Nb on Ga's site in wurtzite GaN [P63mc] (charge +2) was studied in r2SCAN meta-GGA, where its off-centre shift of niobium relative to the lattice site equals 0.04 angstrom. A Nb_Si center in 3C-SiC (defect charge of +1) was studied in r2SCAN meta-GGA, where its off-centre shift of niobium relative to the lattice site equals 0.01 angstrom.